Within r²SCAN+rVV10, CdInSbTe (No. 160) is found to have a gap slope with pressure of 107 meV/GPa, a computed gap slope with log volume of -4.71 eV, a computed least direct gap slope with log volume of -4.71 eV and a hydrostatic bulk modulus of 44.1 GPa.

Within r²SCAN+rVV10, PtSnSe4 (P2/m) is found to have a gap slope with pressure of -247 meV/GPa, a computed gap slope with log volume of 6.67 eV, a computed least direct gap slope with log volume of 7.44 eV and a hydrostatic bulk modulus of 27.0 GPa.

Within r²SCAN+rVV10, SrSn4Se6 (P1) is found to have a gap slope with pressure of -76.7 meV/GPa, a computed gap slope with log volume of 1.69 eV, a computed least direct gap slope with log volume of 1.20 eV and a hydrostatic bulk modulus of 22.0 GPa.

Ba3In(BO3)3 (No. 148) was studied in r2SCAN, where its gap slope with pressure equals 69.7 meV/GPa, its computed gap slope with log volume equals -5.94 eV, its computed least direct gap slope with log volume equals -6.38 eV and its hydrostatic bulk modulus equals 85.3 GPa.

phosphammite ((NH4)2HPO4) was studied in r²SCAN+rVV10, where its gap slope with pressure equals 180 meV/GPa, its computed gap slope with log volume equals -3.50 eV, its computed least direct gap slope with log volume equals -3.50 eV and its hydrostatic bulk modulus equals 19.4 GPa.

Within r2SCAN, SrPdO3 (No. 186) is found to have a gap slope with pressure of -14.1 meV/GPa, a computed gap slope with log volume of 0.97 eV, a computed least direct gap slope with log volume of -0.48 eV and a hydrostatic bulk modulus of 69.2 GPa.

C12H8CuN2O4 (No. 9) was studied in r²SCAN+rVV10, where its gap slope with pressure equals -24.2 meV/GPa, its computed gap slope with log volume equals 0.24 eV, its computed least direct gap slope with log volume equals 0.06 eV and its hydrostatic bulk modulus equals 9.7 GPa.

ferrous dititanate (No. 63) was studied in r²SCAN+U, where its gap slope with pressure equals -5.8 meV/GPa, its computed gap slope with log volume equals 1.07 eV, its computed least direct gap slope with log volume equals 0.71 eV, its log moment slope with log volume equals 0.03 and its hydrostatic bulk modulus equals 184 GPa.